Relaxed structures from a DFT study of a vacancy of Si next to interstitial F in SiC (P63mc)

They can include metastable forms and reference structures, such as a clean host or a free molecule. Learned potentials proposed many of the starting structures, and made any amorphous part.

A periodic cell (C80FSi79, charge -3), relaxed in HSE06:
160
Lattice="-6.1558 10.6622 0 7.6948 -2.6655 -10.0772 -12.3116 -5.3311 0" pbc="T T T"
Si -3.047 5.301 -10.074
C -6.157 -5.332 -8.185
C -3.078 -5.33 -8.192
C -7.697 -2.655 -8.185
C -4.625 -2.667 -8.186
C -1.54 -2.664 -8.193
C 4.621 -2.661 -8.184
C -9.233 0.002 -8.188
C -6.154 0.004 -8.192
C -3.074 0.001 -8.188
C 0 0.009 -8.188
C 3.078 0.008 -8.186
C -10.763 2.665 -8.184
C -7.691 2.665 -8.19
C -4.613 2.671 -8.189
C -1.539 2.679 -8.184
C 1.536 2.669 -8.191
C -6.156 5.337 -8.194
C -3.076 5.341 -8.188
C 0 5.338 -8.188
C 1.541 -2.648 -7.854
Si -4.617 -6.218 -7.561
Si -6.161 -3.556 -7.562
Si -3.066 -3.545 -7.569
Si -7.692 -0.885 -7.556
Si -4.613 -0.887 -7.561
Si -1.521 -0.893 -7.566
Si 4.602 -0.891 -7.562
Si -9.231 1.778 -7.554
Si -6.15 1.779 -7.557
Si -3.073 1.779 -7.559
Si -0.003 1.769 -7.562
Si 3.074 1.768 -7.566
Si 1.534 4.442 -7.562
Si -7.687 4.452 -7.562
Si -4.615 4.46 -7.563
Si -1.545 4.453 -7.552
Si -0.008 7.12 -7.559
Si 0.027 -3.523 -7.549
Si 1.538 -0.906 -7.55
Si -3.103 7.141 -7.544
C -7.698 -6.221 -5.655
C -6.16 -3.558 -5.667
C -3.082 -3.558 -5.672
C -9.237 -3.546 -5.668
C -10.776 -0.889 -5.669
C -7.69 -0.886 -5.666
C -4.617 -0.89 -5.669
C -1.532 -0.892 -5.665
C -12.3 1.778 -5.658
C -9.227 1.773 -5.663
C -6.151 1.775 -5.667
C -3.079 1.777 -5.665
C -0.008 1.785 -5.66
C -10.771 4.44 -5.662
C -7.697 4.438 -5.672
C -1.537 4.44 -5.656
C -4.616 4.453 -5.667
C 1.537 -0.832 -5.627
C -6.198 7.084 -5.633
C -3.033 7.086 -5.627
Si -7.702 -2.668 -5.051
Si -4.613 -2.671 -5.054
Si -4.617 8.002 -5.131
Si -9.241 -5.322 -5.031
Si -6.159 -5.336 -5.041
Si -1.542 -2.672 -5.03
Si -12.312 0.001 -5.034
Si -9.235 -0.007 -5.038
Si -6.152 0.002 -5.015
Si -3.071 -0.007 -5.04
Si 0.002 0.009 -5.025
Si -13.844 2.659 -5.026
Si -10.763 2.661 -5.031
Si -7.687 2.668 -5.038
Si -4.618 2.676 -5.038
Si -1.544 2.665 -5.031
Si 1.534 2.665 -5.04
Si -9.229 5.33 -5.041
Si -6.164 5.334 -5.027
Si -3.071 5.334 -5.022
C -7.703 -2.684 -3.174
C -4.608 -2.681 -3.176
C -9.24 -0.018 -3.173
C -3.075 -0.013 -3.171
C -7.683 2.674 -3.176
C -4.624 2.675 -3.173
C -12.305 5.325 -3.15
C -9.227 5.324 -3.153
C -4.617 7.997 -3.178
C -9.229 -5.332 -3.142
C -10.778 -2.67 -3.15
C -12.313 -0.001 -3.146
C -6.155 -0.004 -3.134
C -0.009 0.004 -3.136
C -13.841 2.669 -3.137
C -10.762 2.659 -3.141
C -1.549 2.661 -3.14
C -6.156 5.327 -3.141
C -3.08 5.323 -3.137
C -7.7 7.998 -3.141
Si -6.155 -1.795 -2.57
Si -7.694 -4.452 -2.522
Si -10.775 -4.447 -2.517
Si -12.32 -1.781 -2.514
Si -9.23 -1.777 -2.524
Si -3.083 -1.77 -2.52
Si -13.855 0.886 -2.514
Si -10.758 0.878 -2.499
Si -7.716 0.902 -2.475
Si -4.596 0.903 -2.472
Si -1.558 0.881 -2.494
Si -15.397 3.547 -2.53
Si -12.301 3.549 -2.51
Si -9.212 3.54 -2.499
Si -6.153 3.543 -2.514
Si -3.096 3.543 -2.493
Si -10.762 6.214 -2.526
Si -7.691 6.22 -2.517
Si -4.619 6.226 -2.527
Si -6.15 8.883 -2.528
C -6.158 -1.955 -0.685
C -7.947 1.041 -0.733
C -4.374 1.036 -0.725
C -10.753 -4.442 -0.622
C -12.317 -1.779 -0.621
C -9.233 -1.778 -0.631
C -13.863 0.906 -0.621
C -10.826 0.874 -0.611
C -1.489 0.877 -0.606
C -15.395 3.546 -0.627
C -12.305 3.556 -0.619
C -9.241 3.602 -0.611
C -6.156 3.56 -0.626
C -3.066 3.605 -0.605
C -13.854 6.185 -0.629
C -10.766 6.211 -0.631
C -7.695 6.231 -0.621
C -4.625 6.227 -0.625
C -9.234 8.893 -0.626
C -6.149 8.887 -0.625
F -6.186 -0.666 -0.164
Si -10.769 -2.658 -0.007
Si -7.727 -2.713 -0.001
Si -15.392 0.019 0
Si -12.335 0.002 0
Si -9.215 0.037 -0.021
Si -3.098 0.04 -0.015
Si -7.7 2.637 -0.019
Si -4.61 2.638 -0.017
Si -13.846 2.672 -0.005
Si -10.756 2.66 -0.006
Si -1.553 2.66 -0.005
Si -18.446 5.334 0
Si -15.388 5.317 -0.004
Si -12.302 5.329 -0.001
Si -9.235 5.341 0.001
Si -6.16 5.321 -0.008
Si -7.697 8.009 -0.006
Si -4.621 7.993 -0.003

A periodic cell (C80FSi79, charge -1, net moment 2 μB), relaxed in HSE06:
160
Lattice="-6.1558 10.6622 0 7.6948 -2.6655 -10.0772 -12.3116 -5.3311 0" pbc="T T T"
Si 0.001 -5.334 -10.075
Si -7.691 -2.669 -10.074
Si -1.544 -2.665 -10.07
Si -0.001 0.002 -10.07
Si -7.692 2.658 -10.073
Si -4.617 2.659 -10.066
Si -1.538 2.663 -10.069
Si 1.539 2.664 -10.076
Si -3.081 5.326 -10.076
Si 3.078 5.33 -10.075
C -4.619 -2.85 -8.281
C -6.379 0.139 -8.265
C -2.854 0.142 -8.264
C -6.16 -5.359 -8.193
C -3.076 -5.349 -8.194
C -7.692 -2.666 -8.187
C -1.542 -2.664 -8.183
C 1.54 -2.665 -8.185
C 4.613 -2.674 -8.187
C -9.26 -0.005 -8.186
C 0.028 -0.001 -8.183
C 3.089 -0.001 -8.187
C -10.771 2.661 -8.187
C -7.702 2.684 -8.184
C -4.618 2.673 -8.181
C -1.527 2.693 -8.181
C 1.54 2.666 -8.187
C -6.158 5.335 -8.185
C -3.082 5.332 -8.185
C -0.005 5.338 -8.187
F -4.623 -1.472 -7.952
Si -4.615 -6.229 -7.556
Si -6.184 -3.597 -7.551
Si -3.052 -3.59 -7.551
Si -0.001 -3.551 -7.555
Si 1.551 -0.887 -7.556
Si 4.617 -0.902 -7.558
Si -9.23 1.773 -7.557
Si -0.001 1.777 -7.557
Si 3.08 1.778 -7.558
Si -7.696 4.441 -7.556
Si -4.62 4.444 -7.554
Si 1.527 4.444 -7.557
Si -1.538 4.454 -7.555
Si -3.081 7.105 -7.557
Si 0.001 7.108 -7.557
Si -7.706 -0.886 -7.544
Si -1.527 -0.883 -7.543
Si -6.155 1.79 -7.54
Si -3.077 1.795 -7.541
C -7.691 -6.222 -5.663
C -9.231 -3.554 -5.665
C -6.155 -3.556 -5.663
C -3.08 -3.552 -5.664
C -10.775 -0.888 -5.661
C -7.699 -0.887 -5.655
C -1.535 -0.885 -5.655
C 1.543 -0.888 -5.661
C -12.31 1.778 -5.662
C -9.233 1.777 -5.66
C -6.159 1.786 -5.653
C -3.077 1.786 -5.655
C 0.001 1.778 -5.661
C -10.772 4.442 -5.662
C -7.698 4.446 -5.66
C -4.619 4.446 -5.658
C -1.539 4.447 -5.66
C -6.158 7.11 -5.661
C -3.078 7.108 -5.661
C -4.618 -0.873 -5.484
Si -9.23 -5.33 -5.042
Si -6.152 -5.327 -5.036
Si -7.69 -2.661 -5.04
Si -1.545 -2.659 -5.04
Si -4.618 -2.626 -5.044
Si -9.23 -0.001 -5.037
Si -6.131 -0.008 -5.047
Si -3.105 -0.008 -5.049
Si -0.003 -0.001 -5.038
Si -10.77 2.665 -5.038
Si -7.691 2.665 -5.037
Si -4.618 2.662 -5.036
Si -1.544 2.663 -5.042
Si 1.542 2.663 -5.045
Si -9.236 5.339 -5.037
Si -6.158 5.333 -5.038
Si -3.08 5.331 -5.038
Si 0 5.331 -5.039
Si -4.619 7.997 -5.041
Si -1.538 7.996 -5.039
C -9.229 -5.331 -3.155
C -10.765 -2.671 -3.159
C -13.851 2.663 -3.151
C -1.54 2.661 -3.155
C -9.235 5.333 -3.15
C -4.62 7.994 -3.154
C -7.693 -2.667 -3.148
C -4.619 -2.683 -3.133
C -12.312 -0.004 -3.149
C -9.237 0.001 -3.146
C -6.175 0.011 -3.13
C -3.062 0.009 -3.132
C 0.005 -0.001 -3.148
C -10.772 2.666 -3.149
C -7.695 2.666 -3.149
C -4.617 2.665 -3.145
C -12.311 5.327 -3.147
C -6.157 5.331 -3.147
C -3.079 5.329 -3.149
C -7.697 7.997 -3.149
Si -10.769 -4.448 -2.522
Si -7.692 -4.443 -2.517
Si -12.31 -1.795 -2.541
Si -9.231 -1.778 -2.52
Si -6.151 -1.772 -2.521
Si -3.085 -1.773 -2.522
Si -13.853 0.887 -2.52
Si -10.771 0.888 -2.519
Si -7.698 0.891 -2.508
Si -4.618 0.881 -2.522
Si -1.537 0.885 -2.514
Si -3.077 3.549 -2.52
Si -15.395 3.555 -2.527
Si -12.312 3.553 -2.515
Si -9.228 3.558 -2.524
Si -6.156 3.551 -2.517
Si -10.773 6.218 -2.509
Si -7.697 6.221 -2.518
Si -4.618 6.218 -2.518
Si -6.159 8.884 -2.52
C -12.31 -1.822 -0.661
C -10.768 -4.452 -0.628
C -9.234 -1.779 -0.623
C -6.158 -1.779 -0.62
C -13.846 0.88 -0.625
C -10.778 0.882 -0.622
C -7.703 0.891 -0.612
C -4.618 0.887 -0.62
C -1.536 0.879 -0.618
C -3.074 3.549 -0.623
C -15.399 3.554 -0.646
C -12.313 3.55 -0.622
C -9.224 3.558 -0.641
C -6.153 3.552 -0.622
C -13.849 6.216 -0.621
C -10.774 6.211 -0.614
C -7.694 6.219 -0.623
C -4.615 6.216 -0.623
C -9.237 8.88 -0.622
C -6.158 8.881 -0.625
Si -12.312 -0.058 -0.073
Si -10.768 -2.68 -0.007
Si -6.159 0 0.001
Si -3.08 -0.007 -0.002
Si -1.539 2.65 -0.005
Si -13.854 2.666 -0.002
Si -10.769 2.668 -0.001
Si -4.615 2.662 0
Si -7.698 7.996 0
Si -6.153 10.657 0.001

A periodic cell (C80FSi79, charge +1), relaxed in HSE06:
160
Lattice="-6.1558 10.6622 0 7.6948 -2.6655 -10.0772 -12.3116 -5.3311 0" pbc="T T T"
Si 0.001 -5.33 -10.074
Si 1.539 -2.663 -10.074
Si 4.615 -2.665 -10.075
Si -4.617 2.667 -10.074
Si -1.533 2.669 -10.074
Si -3.078 5.331 -10.072
Si 0 5.334 -10.075
C -4.616 -3.012 -8.316
C -6.372 0.13 -8.291
C -2.862 0.129 -8.289
C -6.157 -5.351 -8.193
C -3.08 -5.344 -8.194
C -7.697 -2.663 -8.188
C -1.535 -2.662 -8.186
C 1.541 -2.662 -8.186
C 4.616 -2.666 -8.188
C -9.256 0.003 -8.191
C 0.024 0.004 -8.189
C 3.084 0.004 -8.187
C -10.774 2.667 -8.189
C -7.707 2.684 -8.191
C -4.617 2.673 -8.185
C -1.526 2.687 -8.186
C 1.54 2.67 -8.188
C -6.155 5.336 -8.185
C -3.079 5.335 -8.185
C -0.003 5.339 -8.188
Si -4.617 -6.229 -7.552
Si 0.011 -3.553 -7.553
Si -7.721 -0.891 -7.553
Si -1.512 -0.889 -7.552
Si 1.55 -0.886 -7.555
Si 4.605 -0.898 -7.552
Si -9.236 1.778 -7.558
Si -6.155 1.805 -7.552
Si -3.074 1.807 -7.553
Si 0.003 1.781 -7.557
Si 3.069 1.778 -7.555
Si -7.684 4.445 -7.55
Si -4.615 4.449 -7.554
Si 1.527 4.446 -7.558
Si -1.537 4.456 -7.556
Si -3.079 7.108 -7.555
Si -0.001 7.11 -7.557
Si -6.215 -3.586 -7.528
Si -3.019 -3.579 -7.527
F -4.62 -1.076 -6.971
C -7.696 -6.219 -5.662
C -9.233 -3.551 -5.662
C -6.156 -3.555 -5.653
C -3.077 -3.554 -5.653
C -10.775 -0.886 -5.663
C -7.697 -0.89 -5.663
C -1.535 -0.889 -5.663
C 1.542 -0.887 -5.662
C -12.312 1.78 -5.663
C -9.232 1.778 -5.664
C -6.153 1.776 -5.663
C -3.078 1.777 -5.662
C 0.001 1.779 -5.662
C -10.772 4.444 -5.662
C -7.692 4.444 -5.66
C -4.617 4.443 -5.66
C -1.54 4.446 -5.661
C -6.156 7.109 -5.661
C -3.079 7.109 -5.663
C -4.617 -0.922 -5.524
Si -6.157 -5.341 -5.033
Si -7.701 -2.662 -5.029
Si -4.617 -2.718 -4.972
Si -1.531 -2.662 -5.029
Si -9.239 0.003 -5.041
Si -6.188 0.014 -5.016
Si -3.044 0.015 -5.017
Si 0.007 0.004 -5.039
Si 3.077 0.003 -5.039
Si -10.772 2.664 -5.042
Si -7.694 2.665 -5.04
Si -4.616 2.667 -5.035
Si -1.536 2.67 -5.042
Si 1.538 2.669 -5.041
Si -9.231 5.323 -5.033
Si -6.153 5.333 -5.034
Si -3.079 5.333 -5.04
Si -0.002 5.334 -5.043
Si -4.616 7.998 -5.04
Si -1.541 7.996 -5.041
C -9.234 -5.325 -3.154
C -12.312 0.004 -3.151
C -9.231 0.001 -3.151
C 0 0.002 -3.15
C -13.853 2.669 -3.154
C -10.77 2.67 -3.154
C -7.689 2.664 -3.154
C -9.232 5.334 -3.15
C -3.08 5.332 -3.151
C -4.621 7.998 -3.154
C -10.771 -2.662 -3.149
C -7.694 -2.664 -3.145
C -4.617 -2.68 -3.112
C -6.155 -0.001 -3.137
C -3.078 -0.001 -3.138
C -4.616 2.666 -3.148
C -1.54 2.667 -3.149
C -12.311 5.333 -3.148
C -6.155 5.333 -3.148
C -7.695 7.998 -3.146
Si -10.773 -4.441 -2.521
Si -7.696 -4.442 -2.516
Si -12.312 -1.775 -2.537
Si -9.233 -1.774 -2.518
Si -6.159 -1.779 -2.505
Si -3.074 -1.779 -2.506
Si -13.857 0.894 -2.534
Si -10.768 0.893 -2.533
Si -7.696 0.892 -2.513
Si -4.616 0.893 -2.512
Si -1.535 0.89 -2.515
Si -15.397 3.56 -2.533
Si -12.313 3.556 -2.527
Si -9.225 3.557 -2.53
Si -6.154 3.556 -2.518
Si -3.079 3.557 -2.52
Si -10.772 6.206 -2.499
Si -7.692 6.221 -2.516
Si -4.618 6.223 -2.519
Si -6.155 8.888 -2.518
C -10.774 -4.44 -0.627
C -12.312 -1.79 -0.624
C -9.233 -1.773 -0.622
C -6.157 -1.775 -0.616
C -13.857 0.895 -0.633
C -10.766 0.895 -0.633
C -7.696 0.892 -0.62
C -4.617 0.891 -0.62
C -1.54 0.888 -0.623
C -15.404 3.565 -0.646
C -12.312 3.559 -0.635
C -9.218 3.564 -0.644
C -6.152 3.557 -0.624
C -3.077 3.557 -0.624
C -13.85 6.222 -0.622
C -10.772 6.216 -0.612
C -7.692 6.225 -0.623
C -4.615 6.223 -0.623
C -9.234 8.886 -0.617
C -6.158 8.889 -0.625
Si -12.312 0.023 -0.08
Si -10.765 -2.669 -0.006
Si -9.23 0.002 -0.002
Si 0 0.001 -0.001
Si -13.854 2.679 -0.038
Si -10.768 2.679 -0.036
Si -7.69 2.671 -0.001
Si -4.617 2.668 0
Si -1.548 2.66 -0.005
Si -15.391 5.335 -0.004
Si -6.155 5.334 -0.001
Si -3.081 5.332 -0.004
Si -4.62 8.001 -0.003

A periodic cell (C80FSi79, charge +1), relaxed in HSE06:
160
Lattice="-6.1558 10.6622 0 7.6948 -2.6655 -10.0772 -12.3116 -5.3311 0" pbc="T T T"
Si 0.002 -5.33 -10.075
Si -1.538 -2.667 -10.074
Si 1.54 -2.665 -10.072
Si 4.618 -2.669 -10.075
Si 0.006 0.002 -10.075
Si 3.082 -0.001 -10.075
Si -3.076 5.33 -10.075
C -4.612 -2.919 -8.291
C -2.858 0.121 -8.29
C -6.456 0.173 -8.317
C -6.163 -5.352 -8.191
C -3.067 -5.35 -8.192
C -7.694 -2.669 -8.188
C -1.532 -2.67 -8.186
C 1.544 -2.667 -8.185
C 4.616 -2.674 -8.188
C -9.253 0.007 -8.194
C 0.025 0 -8.187
C 3.087 -0.003 -8.187
C -10.773 2.665 -8.19
C -7.707 2.67 -8.194
C -4.613 2.667 -8.187
C -1.524 2.683 -8.19
C 1.543 2.664 -8.188
C -6.151 5.329 -8.185
C -3.075 5.33 -8.187
C 0.003 5.336 -8.19
Si -4.615 -6.222 -7.559
Si -6.17 -3.576 -7.553
Si -3.053 -3.568 -7.553
Si 0.008 -3.555 -7.554
Si -1.511 -0.9 -7.553
Si 1.552 -0.891 -7.556
Si 4.616 -0.902 -7.557
Si -9.243 1.781 -7.553
Si -3.065 1.799 -7.553
Si 0.004 1.775 -7.558
Si 3.075 1.767 -7.555
Si 1.523 4.434 -7.554
Si -7.687 4.451 -7.551
Si -4.61 4.45 -7.553
Si -1.533 4.451 -7.557
Si -3.076 7.105 -7.556
Si 0.001 7.109 -7.558
Si -7.752 -0.925 -7.529
Si -6.148 1.84 -7.528
F -4.781 -0.798 -6.973
C -7.693 -6.223 -5.663
C -9.231 -3.556 -5.662
C -6.158 -3.556 -5.664
C -3.077 -3.551 -5.664
C -10.773 -0.891 -5.663
C -7.696 -0.888 -5.654
C -1.539 -0.889 -5.663
C 1.542 -0.891 -5.661
C -12.309 1.776 -5.664
C -9.232 1.776 -5.663
C -6.156 1.777 -5.653
C -3.077 1.779 -5.665
C 0.002 1.776 -5.664
C -10.77 4.443 -5.665
C -7.692 4.444 -5.661
C -4.616 4.441 -5.66
C -1.537 4.443 -5.664
C -6.155 7.108 -5.66
C -3.077 7.106 -5.662
C -4.646 -0.872 -5.525
Si -6.156 -5.337 -5.042
Si -7.695 -2.674 -5.03
Si -4.621 -2.701 -5.017
Si -1.537 -2.665 -5.035
Si -9.243 0.003 -5.034
Si -6.201 0.026 -4.972
Si -3.048 0.02 -5.018
Si 0.005 0 -5.04
Si 3.081 -0.004 -5.04
Si -10.773 2.667 -5.042
Si -7.701 2.671 -5.034
Si -4.609 2.669 -5.029
Si -1.534 2.667 -5.042
Si 1.541 2.662 -5.04
Si -9.234 5.332 -5.041
Si -6.153 5.332 -5.035
Si -3.076 5.33 -5.04
Si 0 5.331 -5.042
Si -4.614 7.995 -5.04
Si -1.538 7.993 -5.044
C -10.767 -2.67 -3.155
C -12.309 -0.005 -3.155
C 0.001 -0.001 -3.152
C -13.847 2.662 -3.151
C -10.768 2.666 -3.155
C -7.691 2.665 -3.151
C -1.54 2.661 -3.156
C -12.309 5.332 -3.152
C -9.232 5.336 -3.155
C -3.077 5.328 -3.151
C -9.23 -5.332 -3.149
C -7.693 -2.666 -3.146
C -4.618 -2.665 -3.138
C -9.232 -0.001 -3.149
C -6.168 0.007 -3.112
C -3.079 -0.001 -3.14
C -4.615 2.664 -3.146
C -6.154 5.33 -3.148
C -7.694 7.997 -3.149
C -4.616 7.994 -3.149
Si -10.772 -4.445 -2.522
Si -7.692 -4.444 -2.518
Si -12.309 -1.787 -2.533
Si -9.234 -1.779 -2.517
Si -6.159 -1.779 -2.505
Si -3.074 -1.779 -2.513
Si -13.849 0.881 -2.534
Si -10.771 0.886 -2.528
Si -7.705 0.895 -2.499
Si -4.616 0.892 -2.506
Si -1.535 0.888 -2.515
Si -15.388 3.552 -2.537
Si -12.305 3.555 -2.534
Si -9.226 3.56 -2.53
Si -6.153 3.555 -2.516
Si -3.074 3.552 -2.518
Si -10.77 6.216 -2.514
Si -7.692 6.22 -2.519
Si -4.615 6.217 -2.52
Si -6.155 8.885 -2.521
C -10.771 -4.446 -0.628
C -12.309 -1.795 -0.647
C -9.231 -1.778 -0.623
C -6.154 -1.779 -0.616
C -13.847 0.879 -0.634
C -10.768 0.885 -0.636
C -7.697 0.891 -0.613
C -4.614 0.888 -0.617
C -1.538 0.884 -0.624
C -15.401 3.559 -0.624
C -12.303 3.556 -0.634
C -9.217 3.562 -0.645
C -6.15 3.553 -0.623
C -3.073 3.553 -0.623
C -13.847 6.218 -0.623
C -10.771 6.216 -0.621
C -7.69 6.221 -0.625
C -4.613 6.218 -0.624
C -9.233 8.883 -0.622
C -6.156 8.885 -0.626
Si -13.83 2.653 -0.08
Si -10.77 -2.669 -0.005
Si -12.302 -0.011 -0.039
Si 0.001 -0.001 -0.002
Si -10.759 2.662 -0.037
Si -1.536 2.66 -0.003
Si -15.389 5.339 -0.007
Si -12.309 5.333 -0.002
Si -9.227 5.332 -0.002
Si -6.155 5.329 -0.001
Si -3.078 5.327 -0.004
Si -7.694 7.996 -0.002
Si -4.627 7.991 -0.007

A periodic cell (C80FSi79, net moment 1 μB), relaxed in HSE06:
160
Lattice="-6.1558 10.6622 0 7.6948 -2.6655 -10.0772 -12.3116 -5.3311 0" pbc="T T T"
Si -4.617 2.662 -10.074
C -4.618 -2.832 -8.255
C -6.386 0.139 -8.277
C -2.845 0.143 -8.277
C -6.16 -5.362 -8.197
C -3.074 -5.353 -8.199
C -7.692 -2.669 -8.19
C -1.541 -2.667 -8.188
C 1.541 -2.666 -8.19
C 4.613 -2.675 -8.192
C -9.26 -0.003 -8.192
C 0.029 0 -8.19
C 3.088 -0.002 -8.192
C -10.773 2.66 -8.192
C -7.704 2.68 -8.192
C -4.617 2.672 -8.186
C -1.524 2.69 -8.189
C 1.541 2.666 -8.192
C -6.157 5.333 -8.19
C -3.081 5.331 -8.19
C -0.004 5.337 -8.192
F -4.62 -1.486 -7.775
Si -4.615 -6.232 -7.561
Si -6.189 -3.606 -7.558
Si -3.046 -3.6 -7.558
Si 0.003 -3.553 -7.559
Si -7.72 -0.894 -7.553
Si -1.512 -0.891 -7.552
Si 1.554 -0.889 -7.561
Si 4.615 -0.904 -7.562
Si -9.234 1.774 -7.562
Si 0.003 1.778 -7.561
Si 3.078 1.776 -7.561
Si -7.694 4.44 -7.561
Si -4.618 4.447 -7.558
Si 1.526 4.443 -7.561
Si -1.536 4.455 -7.56
Si -3.08 7.104 -7.561
Si 0 7.107 -7.561
Si -6.158 1.803 -7.549
Si -3.072 1.809 -7.549
C -7.693 -6.222 -5.667
C -9.231 -3.554 -5.668
C -6.157 -3.557 -5.669
C -3.078 -3.553 -5.67
C -10.776 -0.889 -5.666
C -7.701 -0.889 -5.663
C -1.532 -0.887 -5.664
C 1.544 -0.889 -5.666
C -12.311 1.777 -5.666
C -9.233 1.777 -5.666
C -6.158 1.787 -5.661
C -3.075 1.788 -5.662
C 0.002 1.778 -5.666
C -10.772 4.442 -5.667
C -7.696 4.446 -5.666
C -4.618 4.445 -5.663
C -1.538 4.447 -5.664
C -6.157 7.109 -5.666
C -3.078 7.108 -5.666
C -4.617 -0.876 -5.393
Si -6.155 -5.335 -5.041
Si -7.695 -2.665 -5.04
Si -4.618 -2.683 -5.025
Si -1.539 -2.663 -5.041
Si -9.238 0.001 -5.041
Si -6.179 0.017 -5.032
Si -3.055 0.017 -5.034
Si 0.006 0.001 -5.043
Si 3.081 0.001 -5.045
Si -10.772 2.664 -5.043
Si -7.697 2.669 -5.042
Si -4.616 2.668 -5.037
Si -1.536 2.67 -5.044
Si 1.541 2.665 -5.046
Si -9.234 5.331 -5.042
Si -6.156 5.333 -5.041
Si -3.078 5.332 -5.041
Si 0 5.332 -5.042
Si -4.617 7.996 -5.044
Si -1.539 7.995 -5.043
C -9.231 -5.33 -3.159
C -10.768 -2.669 -3.158
C -7.694 -2.667 -3.152
C -12.312 -0.002 -3.152
C -9.236 0 -3.151
C 0.004 0 -3.154
C -13.852 2.664 -3.155
C -10.771 2.666 -3.154
C -7.693 2.666 -3.155
C -1.538 2.664 -3.156
C -12.311 5.329 -3.152
C -9.234 5.334 -3.156
C -6.156 5.331 -3.152
C -3.078 5.33 -3.152
C -7.696 7.997 -3.154
C -4.62 7.994 -3.158
C -4.618 -2.68 -3.133
C -6.169 0.007 -3.133
C -3.066 0.006 -3.136
C -4.616 2.666 -3.15
Si -10.769 -4.446 -2.526
Si -7.693 -4.444 -2.521
Si -12.309 -1.787 -2.536
Si -9.233 -1.777 -2.523
Si -6.157 -1.776 -2.518
Si -3.078 -1.778 -2.52
Si -13.852 0.888 -2.526
Si -10.773 0.889 -2.525
Si -7.702 0.893 -2.511
Si -4.617 0.888 -2.519
Si -1.531 0.889 -2.516
Si -15.395 3.556 -2.534
Si -12.312 3.553 -2.524
Si -9.227 3.558 -2.53
Si -6.155 3.554 -2.521
Si -3.076 3.553 -2.522
Si -10.773 6.211 -2.51
Si -7.694 6.22 -2.522
Si -4.617 6.219 -2.522
Si -6.156 8.884 -2.524
C -10.771 -4.449 -0.632
C -12.31 -1.804 -0.647
C -9.234 -1.778 -0.627
C -6.157 -1.778 -0.623
C -13.848 0.885 -0.628
C -10.775 0.886 -0.626
C -7.699 0.89 -0.619
C -4.617 0.887 -0.624
C -1.537 0.881 -0.624
C -15.402 3.557 -0.649
C -12.312 3.553 -0.628
C -9.22 3.561 -0.646
C -6.152 3.553 -0.627
C -3.074 3.551 -0.627
C -13.85 6.217 -0.626
C -10.773 6.213 -0.619
C -7.693 6.221 -0.628
C -4.615 6.218 -0.627
C -9.236 8.881 -0.625
C -6.158 8.883 -0.63
Si -12.312 -0.033 -0.06
Si -10.769 -2.677 -0.011
Si -7.695 -2.668 -0.002
Si -9.236 -0.001 0
Si -6.157 0 -0.002
Si -3.079 -0.005 -0.004
Si -13.857 2.669 -0.025
Si -10.766 2.671 -0.024
Si -7.691 2.668 -0.001
Si -4.614 2.664 -0.003
Si -1.54 2.653 -0.009
Si -15.389 5.327 -0.005
Si -9.23 5.331 0
Si -6.154 5.331 -0.004
Si -3.076 5.329 -0.003
Si -10.774 7.993 -0.002
Si -7.696 7.996 -0.004
Si -4.62 7.996 -0.005
Si -6.154 10.657 -0.004
